Calculations on a chlorine dopant on an iodine site (next to 2 Mg and 1 Sr) in a sheet of Mg2SrI6 (sublattice concentration 1/18) with r²SCAN yield an E_vac − E_CBM of 2.70 eV.
Calculations on a neutral vacant yttrium site in Al2InYN4 (No. 82) (40-atom supercell, referenced to the pure elements) with r2SCAN+rVV10 yield a defect formation enthalpy ΔHf of 8.83 eV.
With r²SCAN, we obtain for the (010) surface of Mg2Cu (Fddd) (8.9 Å film) a surface energy of 1.10 J/m^2.
With HSE06, we obtain for an arsenic dopant on an oxygen site in a sheet of TlOsOCl4 (sublattice concentration 1/4) an electronic density of states near the Fermi level (within about 0.4 eV) of 0.320 states/eV per atom.
With HSE06, we obtain for a (10-10) film of SrAl (about 12 Å thick, with Ga for the outermost Al) an electronic density of states near the Fermi level (within about 0.2 eV) of 0.592 states/eV per atom.
Calculations on Sc3BC3 (No. 123) with r2SCAN+rVV10 yield an enthalpy of formation of -0.74 eV atom⁻¹.
With GGA-PBEsol, we obtain for a nickel dopant on a zinc site (site 1 of 2) in ordered Mg0.5Zn0.5Se (No. 8) (+0.8% biaxial strain in the (10-10) plane (cubic {211}), 1 in 8 substituted) a net μ_spin per cell of 2 Bohr magnetons and a largest on-site spin moment of 1.170 Bohr magnetons.
Calculations on Cu5Zn6 (Immm) with PET-OMAD-S (machine-learned potential) yield an enthalpy of formation of -0.08 eV atom⁻¹.
With r²SCAN, we obtain for a cadmium dopant on a gallium site (2-fold site) in Ga5Co (No. 140) (sublattice concentration 1/20) a cell length a of 6.272 Å, a c-axis length of 9.613 Å, a mean dopant–neighbour distance over the 2 closest atoms of 2.531 Å and a relative change in volume per atom of 1.194 %.
With r²SCAN, we obtain for the neutral arsenic self-interstitial in Ga2In4PAs5 (No. 1) (36 atoms/cell) a maximum host-atom displacement of 0.844 Å.
Calculations on Sr4Mg4GaSiSn2 (Pm) with PET-OMAD-S (machine-learned potential) yield a volume of 27.7 Å³ per atom.
Calculations on a tellurium dopant on a phosphorus site in pyrite-type PtP2 (No. 205) (sublattice concentration 1/32) with rSCAN (remark: doubtful: it includes the strain energy of another functional's geometry) yield a ΔE_sub of 2.58 eV.
Calculations on Al2ZnSe4 (No. 111) with r²SCAN yield a cell length a of 5.450 Å and a c-axis length of 5.638 Å.
With GGA-PBEsol, we obtain for a silicon dopant on a gallium site in GaFe3 (No. 223) (sublattice concentration 1/8) an electronic density of states near the Fermi level (within about 0.4 eV) of 0.748 states/eV per atom, a degree of spin polarisation around EF of -4.39 %, a net μ_spin per cell of 50.62 Bohr magnetons and a largest on-site spin moment of 2.219 Bohr magnetons.
With PBEsol+D3(BJ), we obtain for a neutral vacant phosphorus site in oxide argyrodite Li6PO5Br (52 atoms/cell) a net μ_spin per cell of 5 Bohr magnetons and a largest on-site spin moment of 1.132 Bohr magnetons.
Calculations on skutterudite Ru4LaAs12 with r2SCAN+SOC yield an electronic density of states near the Fermi level (within about 0.4 eV) of 0.430 states/eV per atom.
Calculations on AuSr6Ba2 (No. 225) with GGA-PBEsol (remark: without LO-TO splitting) yield a maximum zone-center phonon frequency (no LO-TO splitting) of 122 cm^-1.
Calculations on Ti3Cu3O (Fd-3m) with r2SCAN-L (remark: doubtful: it includes the strain energy of another functional's geometry) yield an enthalpy of formation of -0.87 eV atom⁻¹.
With GGA-PBEsol, we obtain for neutral antisite tin on the tantalum sublattice (site 1 of 2) in SnTa3 (No. 123) (32-site supercell, μ_Sn at the Sn-rich limit) a defect formation enthalpy ΔHf of 0.93 eV.
With r²SCAN, we obtain for a neutral vacant germanium site (site 1 of 7) in ordered Sn0.5Ge0.5 (No. 160) (42-site supercell, μ_Sn at the Sn-rich limit) a defect formation enthalpy ΔHf of 2.23 eV.
With rev-vdW-DF2, we obtain for In2Ga2Se3Te (Pm) a K0 of 25 GPa.
With HSE06, we obtain for a film with its surfaces parallel to the (0001) planes of Pd4Sc3Mg2 (≈9-Å-thick layer, indices in the ordered crystal's lattice basis) a calculated band gap of 0.00 eV.
With HSE06, we obtain for the Cs2NH5(010) surface (No. 8) (4.4 Å thick layer) an E_vac − E_VBM of 3.71 eV.
With r²SCAN, we obtain for the RbHS(010) surface (No. 11) (5.0 Å thick layer) a surface energy of 0.21 J/m^2.
With r²SCAN, we obtain for the VNbO5(010) surface (No. 11) (3.7 Å thick layer) a surface energy of 0.58 J/m^2.
With HSE06, we obtain for neutral antisite strontium on the zinc sublattice in ZnPtSr (No. 129) (24-atom supercell, referenced to the pure elements) (remark: doubtful: it includes the strain energy of another functional's geometry) a defect formation enthalpy ΔHf of 1.26 eV.
Calculations on a strontium dopant on a barium site in ordered BaZnSi0.5Sn0.5 (No. 187) (sublattice concentration 1/8) with GGA-PBEsol yield an electronic density of states near the Fermi level (within about 0.4 eV) of 0.396 states/eV per atom.
With r²SCAN, we obtain for the ordered LaAs0.5Sb0.5(110) surface (No. 123) (18.9 Å thick layer) a work function of 3.96 eV.
With HISS, we obtain for the NiPd5(110) surface (No. 123) (7.7 Å thick layer) a magnetization M of 0.50 μB/atom.
Calculations on the Pb2MgS2Se(11-20) surface (No. 156) (10.1 Å thick layer) with GGA-PBEsol yield a surface energy of 0.51 J/m^2.
With HSE06, we obtain for the ordered In0.8Al0.2As0.6Sb0.4(010) surface (No. 8) (4.4 Å thick layer) an E_vac − E_VBM of 5.49 eV.
With rVV10, we obtain for an atomically thin sheet of BiNiZr (No. 63) (1L) a work function of 4.25 eV.